* amorphous HfO$_{2}$ with a surface OH density of 6.7 nm⁻², Hf atom (in C6H16HfN2; bonded to 2 N, and to 3 O of the surface) of the adsorbed product of the step O-H* + O-Hf(NEtMe)3* → (O)2Hf(NEtMe)2* + HNEtMe (earlier: Hf(NEtMe)4 binds at O-H and loses NEtMe as HNEtMe), surface concentration Γ = 0.84 nm⁻²: PBEsol ΔSCF on r2SCAN+rVV10 geometries (remark: its lab check passed, but had no case like this; one small patch, and a learned potential made the glass; its calibration, in a metal, may not carry over; the product may have lower forms; less sure for a transition metal in a compound) core-level Hf 4f7/2 binding energy (from the vacuum level of the adsorbate-free surface, calibrated to one measured line) 19.83 eV
* Cl/Ge(100)-(2×1) (1 ML, one Cl per dimer atom), Hf atom (in C8H24HfN4; bonded to 4 N, and to Cl of the surface) of reacted Hf(NMe2)4 (turned into C8H24ClHfN4 (with Cl from the slab, on Ge)), surface concentration Γ = 0.78 nm⁻²: r2SCAN ΔSCF on r2SCAN+rVV10 geometries (remark: its lab check passed, but had no case like this; its calibration, in a metal, may not carry over; other products may be lower; less sure for a transition metal in a compound) core-level Hf 4f7/2 binding energy (from the vacuum level of the adsorbate-free surface, calibrated to one measured line) 20.67 eV